crystal	functional	interface energy [J/m²]
Sc2Pt in contact with 6H-SiC(000-1)	r2SCAN	1.30
ZrNi2Si2 on AlN(10-10)	r2SCAN	2.39